PBEsol predicts that the Nb-In-Sn compound Nb₆InSn (No. 200) (remark: without LO-TO splitting) has a highest zone-center phonon frequency of 202 cm⁻¹. PBEsol predicts that strontium palladium platinum arsenide (Sr₂PdPtAs₂) (No. 7) has a formation energy of -1.00 eV per atom.